{"formula": "K2LiAs", "sg": "Cmcm", "case": "neutral As vacancy, 32-atom cell, from the pure elements", "xc": "HSE06", "remark": "doubtful: it includes the strain energy of another functional's geometry", "formation energy E_f [eV]": 3.48}
{"formula": "Ta3W3C2N4", "sg": "P3m1", "case": "neutral C vacancy (next to 6 W), 48-atom cell, from the pure elements", "xc": "PBEsol", "formation energy E_f [eV]": 2.29}
{"formula": "IrAgCu2Al4", "sg": "P3m1", "case": "neutral aluminum-on-copper antisite (Al_Cu) (13-fold site), 32-atom cell, from the pure elements", "xc": "r2SCAN", "formation energy E_f [eV]": 0.35}
{"formula": "AcTlI", "case": "neutral Tl-on-I antisite in a sheet, 24-atom cell, from the pure elements", "xc": "r2SCAN", "formation energy E_f [eV]": 4.08}
{"formula": "TiSbSe4", "case": "neutral selenium vacancy defect (Vac_Se) (next to 1 Sb and 2 Ti) in a sheet, 36-atom cell, from the pure elements", "xc": "HSE06", "remark": "doubtful: it includes the strain energy of another functional's geometry", "formation energy E_f [eV]": 0.70}
{"formula": "Ca2PdAu3In2", "sg": "P3m1", "case": "neutral Ca vacancy (14-fold site), 32-atom cell, from the pure elements", "xc": "rMS-RPBEl", "remark": "doubtful: it includes the strain energy of another functional's geometry", "formation energy E_f [eV]": 2.87}
{"formula": "Y8GaP3Se4", "sg": "R-3m", "case": "neutral Se-on-P antisite, 32-atom cell, from the pure elements", "xc": "HSE06", "remark": "doubtful: it includes the strain energy of another functional's geometry", "formation energy E_f [eV]": -0.22}
{"formula": "RuCu5", "sg": "C2/m", "case": "neutral copper vacancy defect (Vac_Cu) (next to 12 Cu), 30-atom cell, Ru-rich", "xc": "MACE-MPA-0 (machine-learned potential)", "formation energy E_f [eV]": 1.15}
{"formula": "PbZnTe2", "case": "neutral lead vacancy defect (Vac_Pb) in a sheet, 36-atom cell, from the pure elements", "xc": "r2SCAN+rVV10", "remark": "doubtful: it includes the strain energy of another functional's geometry", "formation energy E_f [eV]": 2.61}
{"formula": "W2Si", "sg": "I4/mcm", "case": "neutral carbon in an interstitial position (C_i), 24-atom cell, Si-rich", "xc": "MS-PBEl", "remark": "doubtful: it includes the strain energy of another functional's geometry", "formation energy E_f [eV]": 2.95}
{"formula": "Ta5Nb3C4", "sg": "Cm", "case": "neutral Nb vacancy (site 1 of 3), 36-atom cell, from the pure elements", "xc": "HSE06", "remark": "doubtful: it includes the strain energy of another functional's geometry", "formation energy E_f [eV]": 5.54}
{"formula": "AuAgIn4", "sg": "P4/mmm", "case": "neutral Ag vacancy, 24-atom cell, from the pure elements", "xc": "r2SCAN", "formation energy E_f [eV]": 0.54}
{"formula": "Ta3WMo8", "sg": "P1", "case": "neutral molybdenum vacancy defect (Vac_Mo) (site 7 of 8), 24-atom cell, from the pure elements", "xc": "PET-OMat-S (machine-learned potential)", "formation energy E_f [eV]": 3.58}
{"formula": "CrB-type HfPt", "case": "neutral platinum vacancy defect (Vac_Pt), 24-atom cell, Hf-rich", "xc": "mBEEF", "remark": "doubtful: it includes the strain energy of another functional's geometry", "formation energy E_f [eV]": 1.36}
{"formula": "hollandite-type KCr4O8", "case": "neutral oxygen vacancy defect (Vac_O) (site 1 of 2), 26-atom cell, from the pure elements", "xc": "PBEsol", "formation energy E_f [eV]": 4.27}
{"formula": "ordered InTe0.5Se0.5", "sg": "R-3m", "case": "neutral selenium-on-tellurium antisite (Se_Te), 28-atom cell, from the pure elements", "xc": "PET-MAD-S 1.6 (machine-learned potential)", "formation energy E_f [eV]": -0.29}
{"formula": "Mg5HfAu6", "sg": "P-1", "case": "neutral magnesium vacancy defect (Vac_Mg) (site 3 of 3), 24-atom cell, from the pure elements", "xc": "r2SCAN", "formation energy E_f [eV]": 1.78}
{"formula": "Nb2VSi2", "sg": "P4/mbm", "case": "neutral carbon in an interstitial position (C_i), 30-atom cell, from the pure elements", "xc": "r2SCAN", "formation energy E_f [eV]": 0.05}
{"formula": "ordered Ga0.25Al0.75As", "sg": "Cm", "case": "neutral arsenic vacancy defect (Vac_As) (site 3 of 8), 32-atom cell, from the pure elements", "xc": "r2SCAN+D4", "formation energy E_f [eV]": 4.32}
{"formula": "La2Ni4AuSb3", "sg": "P-4m2", "case": "neutral lanthanum vacancy defect (Vac_La), 30-atom cell, from the pure elements", "xc": "r2SCAN+rVV10", "remark": "doubtful: it includes the strain energy of another functional's geometry", "formation energy E_f [eV]": 4.79}
{"formula": "LaRhGa", "sg": "P63/mmc", "case": "neutral La vacancy, 24-atom cell, from the pure elements", "xc": "PBEsol", "formation energy E_f [eV]": 3.79}
{"formula": "Cd4Hg3S6Se", "sg": "R3m", "case": "neutral mercury vacancy defect (Vac_Hg) (next to 1 S and 3 Se), 42-atom cell, from the pure elements", "xc": "PBEsol", "formation energy E_f [eV]": 2.06}
{"formula": "Fe3PtNi4", "sg": "I4/mmm", "case": "neutral iron vacancy defect (Vac_Fe) (next to 2 Fe, 8 Ni and 2 Pt), 32-atom cell, from the pure elements", "xc": "PBEsol", "formation energy E_f [eV]": 1.59}
{"formula": "CdHg2Te3", "sg": "P3m1", "case": "neutral lithium in an interstitial position (Li_i), 36-atom cell, from the pure elements", "xc": "MACE-MPA-0 (machine-learned potential)", "formation energy E_f [eV]": -0.65}